When an O atom (bonded to 1 In, 1 Ga and 1 Zn; 3.53 Å from the defect) at interstitial H (charge -1; as H on metal; nearest metals Zn at 1.6 Å, Zn at 1.7 Å, In at 3.3 Å, Zn at 3.4 Å and Zn at 3.4 Å) in amorphous InGaZnO4 of low density (5.24 g/cm³) is calculated with HSE06 on r²SCAN geometries (remark: such values missed their lab check; a learned potential made the glass; usually not the lowest form at this charge), the C_Q (e²qQ/h) of ¹⁷O is 5.40 MHz. We ran r2SCAN on an O atom (bonded to 3 In at 2.07 to 2.12 Å) in amorphous In-Ga-Zn oxide (In:Ga:Zn = 1:2:1) (defect-free, quenched sample 1) (remark: such values missed their lab check; a learned potential made the glass) and found that its C_Q (e²qQ/h) of ¹⁷O is 4.99 MHz and its asymmetry η_Q of the quadrupole coupling tensor is 0.81. When an O atom (bonded to 1 In and 3 Zn; 3.58 Å from the defect) at an O vacancy (charge +2; the missing O was bonded to 2 In and 2 Zn; nearest metals Zn at 2.3 Å, In at 2.5 Å, In at 2.7 Å, Zn at 3.1 Å and Zn at 3.2 Å) in amorphous ternary oxide containing indium and zinc in a mole ratio of 1 to 1 is calculated with LAK on r²SCAN geometries (remark: such values missed their lab check; a learned potential made the glass), the C_Q (e²qQ/h) of ¹⁷O is -1.43 MHz. When an O atom (bonded to 3 In and 1 Zn; 3.56 Å from the defect) at interstitial H (charge +1; as a hydroxyl; nearest metals Zn at 2.2 Å, In at 2.5 Å, In at 2.5 Å, Zn at 2.7 Å and In at 2.8 Å) in amorphous ternary oxide containing indium and zinc in a mole ratio of 5 to 1 is calculated with HSE06 on r²SCAN geometries (remark: such values missed their lab check; a learned potential made the glass; the sign means little, as η is near 1), the C_Q (e²qQ/h) of ¹⁷O is 1.46 MHz. When an O atom (bonded to 2 In and 1 Ga at 1.94 to 2.14 Å) in amorphous ternary oxide containing indium and gallium in a mole ratio of 2 to 1 (pristine, quenched model 1) is calculated with LAK on r²SCAN geometries (remark: such values missed their lab check; a learned potential made the glass), the C_Q (e²qQ/h) of ¹⁷O is 3.84 MHz. When an O atom (bonded to 2 In and 1 Ga; 3.23 Å from the defect) at interstitial H (charge -1; as a hydroxyl; nearest metals Zn at 2.4 Å, In at 2.5 Å, In at 2.5 Å, In at 2.6 Å and In at 2.9 Å) in amorphous In-Ga-Zn-O (In:Ga:Zn = 2:3:1) is calculated with HSE06 on r²SCAN geometries (remark: such values missed their lab check; a learned potential made the glass; metals trap two of the electrons, and in HSE06 such forms are almost never as stable as charge +1; includes a lasting rearrangement of the glass), the C_Q (e²qQ/h) of ¹⁷O is 5.02 MHz. When an O atom (bonded to 3 In and 1 Ga; to 2 In and 1 Ga without the defect; 3.07 Å from the defect) at an O vacancy holding one H (charge +1; as H on metal; the missing O was bonded to 1 In, 1 Ga and 1 Zn; nearest metals Zn at 1.8 Å, Ga at 2.0 Å, In at 2.7 Å, Zn at 3.3 Å and Zn at 3.4 Å) in amorphous In-Ga-Zn-O (In:Ga:Zn = 5:1:6) is calculated with r2SCAN (remark: such values missed their lab check; a learned potential made the glass), the C_Q (e²qQ/h) of ¹⁷O is -4.10 MHz and the asymmetry η_Q of the quadrupole coupling tensor is 0.57. We ran r2SCAN on an O atom (bonded to 2 Ga and 2 Zn; 3.10 Å from the defect) at an O vacancy holding two H (charge +2; as one H on metal and a hydroxyl; the missing O was bonded to 2 Ga and 1 Zn; nearest metals Ga at 1.8 Å, Ga at 1.9 Å, Zn at 2.1 Å, Ga at 2.5 Å and Ga at 3.7 Å) in amorphous In-Ga-Zn-O (In:Ga:Zn = 2:1:1) (remark: such values missed their lab check; a learned potential made the glass) and found that its C_Q (e²qQ/h) of ¹⁷O is -3.23 MHz and its asymmetry η_Q of the quadrupole coupling tensor is 0.61. We ran LAK on r²SCAN geometries on an O atom (bonded to 3 Ga and 1 Zn; 3.08 Å from the defect) at an O vacancy holding one H (charge +1; as H on metal; the missing O was bonded to 1 Ga and 3 Zn; nearest metals Ga at 1.7 Å, Zn at 2.1 Å, Zn at 2.1 Å, Zn at 2.3 Å and Ga at 3.0 Å) in amorphous In-Ga-Zn oxide (In:Ga:Zn = 1:3:2) (remark: such values missed their lab check; a learned potential made the glass) and found that its C_Q (e²qQ/h) of ¹⁷O is -2.90 MHz. When an O atom (bonded to 3 Ga; 2.85 Å from the defect) at interstitial H (charge -1; as H on metal; nearest metals In at 1.7 Å, Ga at 2.5 Å, Ga at 2.6 Å, Ga at 3.3 Å and Ga at 3.3 Å) in amorphous In-Ga-Zn-O (In:Ga:Zn = 2:2:1) is calculated with LAK on r²SCAN geometries (remark: such values missed their lab check; a learned potential made the glass; the structure isn't a minimum in HSE06; usually not the lowest form at this charge), the C_Q (e²qQ/h) of ¹⁷O is 6.02 MHz. When an O atom (bonded to 3 In and 1 Ga; 2.92 Å from the defect) at an O vacancy (charge 0; the missing O was bonded to 3 In and 1 Ga; nearest metals Ga at 1.5 Å, In at 1.8 Å, In at 2.4 Å, In at 3.3 Å and Ga at 3.3 Å) in amorphous ternary oxide containing indium and gallium in a mole ratio of 3 to 1 is calculated with LAK on r²SCAN geometries (remark: such values missed their lab check; a learned potential made the glass), the C_Q (e²qQ/h) of ¹⁷O is 3.08 MHz. When an O atom (bonded to 4 In; 2.70 Å from the defect) at interstitial H (charge -1; as a hydroxyl; nearest metals In at 2.3 Å, In at 2.4 Å, In at 2.4 Å, In at 2.8 Å and In at 2.9 Å) in amorphous In-Ga-Zn-O (In:Ga:Zn = 3:1:2) is calculated with r2SCAN (remark: such values missed their lab check; a learned potential made the glass; it may ionize in a larger cell; metals trap two of the electrons, and in HSE06 such forms are almost never as stable as charge +1), the C_Q (e²qQ/h) of ¹⁷O is -1.20 MHz and the asymmetry η_Q of the quadrupole coupling tensor is 0.43.